AlMe2Cl adsorbed on AlN(10-10), with one OH on each top Al and one H on each top N, adsorbed as the whole molecule, 1.08 per square nanometre; HSE06-D3//r²SCAN+rVV10 (remark: not checked against measurements; counts from the monomer, though the vapour can be largely dimers; the surface is metastable, as it has a lower form); adsorption energy E_ads (negative = exothermic) -1.88 eV
reaction RuCp(CO)2* → RuCp(CO)* + CO* on Ru(0001); rev-vdW-DF2 (remark: this method puts whole depositions too far uphill); reaction energy for separately adsorbed reactants and products -0.06 eV
amorphous InGaZnO4, O atom (bonded to 2 In and 1 Ga; 2.89 Å from the defect) at interstitial H (charge -1; as a hydroxyl; nearest metals Ga at 2.3 Å, Ga at 2.5 Å, Zn at 2.8 Å, In at 2.9 Å and In at 3.0 Å); r2SCAN meta-GGA (remark: such values missed their lab check; a learned potential made the glass; it may ionize in a larger cell; metals trap two of the electrons, and in HSE06 such forms are almost never as stable as charge +1; includes a lasting rearrangement of the glass); ¹⁷O C_Q -5.35 MHz; quadrupole asymmetry parameter η 0.51
sublimation 1/2 Zn2(S2CNEt2)2(Et)2(s) → ZnC7H15NS2(g), molecular crystal, sp. gr. P21/c, Z(primitive) = 2; rev-vdW-DF2 (remark: this method missed its lab check on differences between like compounds; this functional's sublimation energies depend on the pseudopotentials); magnitude of the static lattice energy (vibrations neglected) 123.6 kJ mol⁻¹; molar sublimation enthalpy Δ_subH_m(298 K) 120.2 kJ mol⁻¹